DFT results

ordered InSb0.5P0.5 (I-42d) was studied in DFT (r2SCAN), where its B0 equals 54 GPa.
Within DFT (r2SCAN), IrMoHf2 (Fm-3m) is found to have a B0 of 201 GPa.
Within DFT (r2SCAN), Nb2HfC2 (Immm) is found to have a B0 of 214 GPa.
Mo3N2 (Fddd) was studied in r2SCAN+rVV10, where its B0 equals 334 GPa.
Within r2SCAN+rVV10, YTlTe2 (R-3m) is found to have a B0 of 36 GPa.
Al3PtPd3Si (R3) was studied in DFT (r2SCAN), where its B0 equals 180 GPa.
MoLa3Si6O18 (P3) was studied in DFT (r2SCAN), where its B0 equals 73 GPa.
AgCdVO4 (Pnma) was studied in DFT (r2SCAN), where its B0 equals 105 GPa.
SnC2O4 (C2/c) was studied in r2SCAN+rVV10, where its B0 equals 21 GPa.
Ga2MgSiN4 (I-42m) was studied in r2SCAN+rVV10, where its B0 equals 197 GPa.
AgSb3 (R-3m) was studied in r2SCAN+rVV10, where its B0 equals 70 GPa.
Within DFT (r2SCAN), IrLa2O6 (P212121) is found to have a B0 of 115 GPa.
Cu6Pt5 (R-3m) was studied in DFT (r2SCAN), where its B0 equals 213 GPa.
Within r2SCAN+U, Na12Co4C4O28P3Se (P1) is found to have a B0 of 65 GPa.
Within DFT (r2SCAN), WC-type HfS (P-6m2) is found to have a B0 of 160 GPa.
Within r2SCAN+rVV10, SnCu4P10 (R3m) is found to have a B0 of 68 GPa.